{"compound": "slab model of the tetragonal ZrO2 (001) surface (P42/nmc, free-standing, 6 cation layers)", "system": "2 oxygen per 26 Å² of each face exchanged for 2 fluorine apiece, indices for lattice parameters 3.6, 3.6 and 5.2 Å", "method": "r²SCAN+rVV10", "remark": "not checked against measurements; it may have no barrier to the lower form; only metastable", "layer-averaged bond length for cation layer 1 (layer 1 at the face with the higher vacuum level) [angstrom]": 2.091, "layer-averaged bond length for cation layer 2 (layer 1 at the face with the higher vacuum level) [angstrom]": 2.174, "layer-averaged bond length for cation layer 3 (layer 1 at the face with the higher vacuum level) [angstrom]": 2.161, "layer-averaged bond length for cation layer 4 (layer 1 at the face with the higher vacuum level) [angstrom]": 2.178, "layer-averaged bond length for cation layer 5 (layer 1 at the face with the higher vacuum level) [angstrom]": 2.162, "layer-averaged bond length for cation layer 6 (layer 1 at the face with the higher vacuum level) [angstrom]": 2.091}
{"compound": "AlHMe2 adsorbed on bare CoSi2(111), ending in a Si-Co-Si trilayer", "system": "associative (non-dissociative) adsorption at 0.91 nm⁻²", "method": "r²SCAN+rVV10", "remark": "at best metastable, as a reacted form is lower in r2SCAN+rVV10", "net QTAIM charge of the adsorbate [e]": -0.03, "work function change upon adsorption [eV]": 0.09}
{"compound": "gas-phase dissociative electron attachment e⁻ + GeH3(OMe) → GeH2(OMe) + H⁻", "method": "CCSD(T)//ωB97X-D3(BJ)", "remark": "not checked against measurements", "thermochemical threshold at 0 K [eV]": 2.84}
{"compound": "amorphous TiO2 film surface with an areal OH density of 4.1/nm²", "system": "reaction O-H* + MoCl5 → O-MoCl4* + HCl, 1.46 nm² supercell", "method": "HSE06-D3(BJ)//r²SCAN+rVV10", "remark": "r2SCAN+rVV10 missed its lab check on barriers; includes a surface proton's move; one patch of a glass that a learned potential made", "activation barrier relative to the adsorbed state [eV]": 0.51}
{"compound": "low-density amorphous structure of InGaZnO4 at 5.24 grams per cubic centimetre", "system": "Ga atom (bonded to 4 O; to 5 O without the defect; 2.88 Å from the defect) at interstitial H (charge +1; as a hydroxyl; nearest metals Zn at 2.5 Å, Zn at 2.5 Å, In at 2.8 Å, In at 2.8 Å and Ga at 2.9 Å)", "method": "LAK on r²SCAN geometries", "remark": "such values missed their lab check; a learned potential made the glass; includes a lasting rearrangement of the glass", "gallium-71 quadrupolar coupling C_Q [MHz]": -22.4}
{"compound": "hydroxylated monoclinic HfO2(-111), with 2.3 terminal OH and 2.3 bridging OH per nm²", "system": "band of the O-H stretch of hydrogen-bonded OH bonded to two Hf (the lower in wavenumber of 2 such; one mode per cell) at the reacting site after the step O-H* + MoO2Cl2 → O-MoO2Cl* + HCl, 1.3 nm² cell", "method": "r²SCAN+rVV10", "remark": "not checked against measurements; the product may have lower forms", "absolute IR intensity A per cell (E-field perpendicular to the surface) [km/mol]": 21}
{"compound": "Cl atom transfer from adsorbed AlCl2I to the Al-terminated Al3Ti(110) surface, leaving AlClI*", "method": "RPBE//rev-vdW-DF2", "remark": "this method puts whole depositions too far uphill", "surface reaction energy ΔE, each adsorbate in its own cell [eV]": 0.07}
{"compound": "hydroxylated bixbyite In2O3(111) (3.4 bridging OH nm⁻²)", "system": "reaction O-H* + InCp → O-In* + CpH (first ligand exchange), 1.78 nm² surface cell", "method": "transition-state theory on HSE06-D3(BJ)//r²SCAN+rVV10", "remark": "r2SCAN+rVV10 missed its lab check on barriers; a higher saddle may lie on the way; a lower path may exist", "log10 of the reaction rate per free site in s⁻¹ from the gas at 1 Torr and 300 °C": 1.6, "log10 of the reaction rate per free site in s⁻¹ from the gas at 1 Torr and 400 °C": 1.6}
{"compound": "polar orthorhombic (Pca21) HfO2 with Al on 6.25% of the cation sites and compensating vacancies on 1.56% of the O sites", "system": "(111) thin film under -2% biaxial strain, one quasirandom Hf30Al2O63 supercell", "method": "LDA", "remark": "not checked against measurements; the polar phase is strongly distorted", "theoretical E_gap (counting any defect levels) [eV]": 4.00}
{"compound": "gas-phase reaction B(nPr)3 → B(nPr)2 + nPr", "method": "a collision-limit estimate on r²SCAN-D4//PBE0-D3(BJ)", "remark": "not checked against measurements", "maximum possible log10 k∞ at 200 °C, k∞ in s⁻¹": -21.1, "maximum possible log10 k∞ at 300 °C, k∞ in s⁻¹": -13.8, "maximum possible log10 k∞ at 400 °C, k∞ in s⁻¹": -8.7}
{"compound": "amorphous In-Zn-O with In:Zn = 1:5", "system": "Zn atom (neighbours O at 1.93, 1.93 and 2.02 Å; nearest metal Zn at 2.74 Å; 1.94 Å from the defect) at an O vacancy (charge +1; the missing O was bonded to 4 Zn; nearest metals Zn at 1.9 Å, Zn at 1.9 Å, Zn at 2.0 Å, Zn at 2.1 Å and Zn at 3.5 Å)", "method": "r2SCAN", "remark": "a learned potential made the glass; it may ionize in a larger cell; this form is never the stable one in HSE06", "site-projected s spin magnetisation (PAW sphere) [electrons]": 0.032, "p-orbital spin population in the atom's PAW sphere [electrons]": 0.038, "local d spin magnetization in the PAW sphere [electrons]": 0.007}
{"compound": "bare RuAl(110)", "system": "surface Ru atom (bonded to 6 Al and 4 Ru, and to Si and Cl of the adsorbate; 0.2 Å above the adsorbate-free surface's top heavy atom) beside reacted SiHCl3 (split into Cl2Si (on Ru), H (on Ru) and Cl (on Al and Ru)), coverage 1.00 per nm²", "method": "RPBE ΔSCF on r²SCAN+rVV10 geometries", "remark": "its lab check passed, but had no case like this; its calibration, in a metal, may not carry over; other products may be lower", "Ru 3d5/2 BE (vs. E_F, one-point calibration to experiment) [eV]": 279.00}
{"compound": "the gas-phase dissociation SiCl2I⁺ → SiCl2⁺ + I", "method": "ωB97M-V//ωB97X-D3(BJ)", "remark": "not checked against measurements", "ΔE of dissociation at 0 K [eV]": 3.27}
{"compound": "aqueous cleavage of the Sn-O bond of Sn(OH)3-OSn(OH)2CH3 (a cluster model of a tin-oxo resist) by water", "system": "hydrolyzed in pure water, 3 more waters included explicitly", "method": "ωB97M-V/C-PCM//B3LYP-D4", "remark": "this method missed its lab check; the change with temperature is unreliable; the metal has fewer neighbors than in many solids, so may react far more easily than its film; the metal may hold too few waters; ωB97M-V's barriers on metals are below measured ones; forms with a further bridge, which can be much lower, were left out", "common logarithm of the transition-state theory (TST) rate per bond per second in pure water at 80 °C": 6.8, "common logarithm of the transition-state theory (TST) rate per bond per second in pure water at 160 °C": 7.9}
{"compound": "gas-phase formation of RhH(CH2CHCH2)2 and CH2CHCH2SiH2SiH3 from Rh(CH2CHCH2)3 and Si2H6 via ligand exchange", "method": "r²SCAN-D4//ωB97X-D3(BJ)", "remark": "not checked against measurements; part of the path wasn't followed, so the barrier may be higher", "Δ‡H at 298 K (singlet PES, referenced to separated reactants) [kJ mol⁻¹]": 99.4}
{"compound": "gas-phase dissociative electron attachment e⁻ + MoCl3(OMe) → MoCl2(OMe) + Cl⁻", "method": "B2GP-PLYP-D3(BJ)//ωB97X-D3(BJ)", "remark": "not checked against measurements", "thermochemical threshold at 0 K [eV]": -0.05}
{"compound": "the gas-phase dissociation ZnCl2(NMe3) → ZnCl2 + NMe3", "method": "ωB97M-V//ωB97X-D3(BJ)", "remark": "not checked against measurements", "BDE at 0 K [eV]": 1.06}
{"compound": "reaction RuOF4(g) + 2 N2H4(g) → Ru(s) + NHNH(g) + N2(g) + H2O(g) + 4 HF(g)", "method": "r²SCAN+rVV10//rev-vdW-DF2", "remark": "this method missed its lab check, putting depositions too far uphill", "reaction energy without zero-point or thermal corrections [eV]": -3.40, "ΔG_rxn (200 °C, each gas at 1 bar) [eV]": -6.39, "ΔG_rxn (300 °C, each gas at 1 bar) [eV]": -6.94, "ΔG_rxn (400 °C, each gas at 1 bar) [eV]": -7.50}
{"compound": "gaseous SnMe2", "system": "name: dimethyltin", "method": "CCSD(T)//ωB97X-D3(BJ)", "remark": "not checked against measurements", "vertical ionisation energy (VIE) [eV]": 8.09, "IE_ad [eV]": 7.77, "EA_vert [eV]": 0.67, "AEA [eV]": 0.76, "vertical detachment energy of the anion [eV]": 0.78}
{"compound": "gas-phase reaction [W(NH2)5]2 → 2 W(NH2)5", "method": "a collision-limit estimate on r²SCAN-D4//PBE0-D3(BJ)", "remark": "not checked against measurements; a ground state's spin is unsure; at the collision or kT/h limit", "maximum possible log10 k∞ at 200 °C, k∞ in s⁻¹": 13.0}
{"compound": "(Y,Sc):ZrO2, tetragonal P42/nmc, 3.12% Y plus 3.12% Sc cation-site substitution with compensating vacancies on 1.56% of O sites", "system": "zero external stress, random alloy modelled by one Zr30YScO63 SQS", "method": "r²SCAN+rVV10", "remark": "this method missed its lab check", "energy relative to the polar o-phase (Pca2_1) [meV per formula unit]": 0.9}
{"compound": "Ti(CH3NCH2)* ⟶ Ti* + CH3NCH2* dissociation on the mixed Si/Ti-terminated (0001) facet of Ti5Si3", "method": "optB88-vdW//rev-vdW-DF2", "remark": "this method puts whole depositions too far uphill; the program warned about an electronic state", "surface reaction energy ΔE, each adsorbate in its own cell [eV]": 0.29}
{"compound": "Al", "space_group": "#225", "system": "Al-site Ta impurity at the edge dislocation (b = 1/2⟨110⟩), b = 1/2⟨110⟩, line direction ⟨112⟩, slip plane (111), defect spacing of 9.8 Å along the line", "method": "RPBE on PBEsol geometries", "remark": "the same calculation in r2SCAN missed its lab check; only the best place tried, as it's hardly bound or is repelled", "E_b to the dislocation, positive if attractive [eV]": -0.04}
{"compound": "P-doped silica glass (PSG, atomic P/Si = 1/8, Si32P4O74 supercell)", "system": "reaction P-O + NH3 → P-NH2 + H-O of one molecule with one P-O bond, single representative site, bond length 1.55 Å, bond angle 147° at the leaving O, nearest neighbors 4 O for the attacked P and 1 P and 1 Si for the leaving O", "method": "transition-state theory on r²SCAN+rVV10", "remark": "not checked against measurements; the glass is a bond-switching model; no tunnelling or back reaction", "log₁₀ A (pre-exponential factor A in s⁻¹, with zero-point correction, 900 °C)": 11.5}